Computed values

| Crystal | Space group | Theory | Phonon cut-off frequency ν_max [cm-1] | Highest long-wavelength LO phonon frequency ωLO [cm-1] | Mean vibrational frequency [cm-1] | Debye temperature from the first moment of the phonon density of states [K] | Largest gap in the vibrational density of states (VDOS) [cm-1] | Zero-point vibrational energy (ZPVE) [meV atom⁻¹] |
|---|---|---|---|---|---|---|---|---|
| Mg5Se4S | Immm, #71 | DFT-r2SCAN | 348 | 348 | 177 | 340 | 0 | 33.0 |